Simulation summary

strontium tin sulfide (SrSnS$_2$) (space group Pmc2$_1$) | PBEsol | ΔE$_f$ -1.35 eV atom⁻¹
magnesium scandium telluride (MgSc$_2$Te$_4$) (space group Ama2) | r2SCAN | ΔE$_f$ -1.10 eV atom⁻¹
AgLiCdSiS4 (space group I-4) | PBEsol | ΔE$_f$ -0.73 eV atom⁻¹
niobium tin carbide (Nb$_4$SnC$_3$) (space group P6$_3$/mmc) | TM (remark: doubtful: it includes the strain energy of another functional's geometry) | ΔE$_f$ -0.66 eV atom⁻¹
rubidium potassium titanium chloride (RbKTiCl$_6$) (space group I$\bar{4}$) | LAK | ΔE$_f$ -2.18 eV atom⁻¹
YTiVIr$_2$ intermetallic (space group I$\bar{4}$m2) | RPA@r²SCAN | ΔE$_f$ -0.67 eV atom⁻¹
ZrIrCo$_4$ intermetallic (space group F$\bar{4}$3m) | r2SCAN | ΔE$_f$ -0.29 eV atom⁻¹
Pb$_7$S$_5$SeTe (space group R3m) | r2SCAN | ΔE$_f$ -0.64 eV atom⁻¹